Computed values

compound & symmetry & theory & volume [A^3/atom] \\
\hline
PbGe7SeTe7 & Cm & r2SCAN & 28.7 \\